Simulation summary

InGaZnO4, oxygen recoil atom, layered, ordered Ga/Zn sites, lattice constants b < a < c, 1 Ga + 3 In neighbours, 182 atoms, T = 0 K, PKA direction [-0.93 1 -0.13], 51° from the nearest bond direction, impact parameter 0.7 Å on the O atom 3.3 Å along the path by r2SCAN molecular dynamics (remark: this method missed its lab check in oxides; may be off, as a trajectory didn't conserve energy well; from the kinematics of one head-on collision with a free atom) -> minimum xenon ion kinetic energy to reach the recoil threshold for any stable defect 50.9 eV, knock-on threshold E_th (incident electron energy, any stable defect) 128 keV
Sb2Te3, tellurium recoil atom, Bi2Te3-type, 3 Sb nearest neighbours, 140 atoms, 0 K, lattice fixed at r2SCAN+rVV10, PKA launched about 3° off [0001], 53° away from a bonded neighbour, passing 2.3 Å from the Te atom lying 3.8 Å ahead by r2SCAN molecular dynamics (remark: not checked against measurements; from the kinematics of one head-on collision with a free atom) -> minimum xenon ion kinetic energy to reach the recoil threshold for any stable defect 11.4 eV, knock-on threshold E_th (incident electron energy, any stable defect) 458 keV